First-principles data

- Cd2Zn8S8TeSe (space group Pm), -0.75% uniaxial strain along [100]: Stillinger-Weber (force field) atomic volume 22 Å³ per atom
- SnSi$_{5}$C$_{6}$ (space group P3m1): GGA-PBEsol hole effective mass (harmonic mean over directions) 0.614 m₀